An isolated 3.08 nm thick (111) slab of Rh [Fm-3m, no. 225] (14 layers of atoms, upper face decorated with ordered oxygen adatoms (8 nm⁻²), J ∥ [1-21], T = 300 K) was studied in RPBE on rescaled r²SCAN geometries (remark: not checked against measurements; for the clean film: functionals differ widely on its moments), where its G_bal/G_bal,clean along the same crystal direction equals 0.873.

An isolated 0.57 nm thick (001) slab of TaP [I41md, no. 109] (non-symmetric slab, 4 layers of atoms, tantalum-terminated upper face decorated with ordered chlorine adatoms (9 nm⁻²), at 300 K, current parallel to the more resistive <100> axis in the film plane) was studied in PBEsol on rescaled r²SCAN geometries (remark: not checked against measurements; for the clean film: functionals differ widely on its moments), where its G_bal/G_bal,clean along the same crystal direction equals 0.617.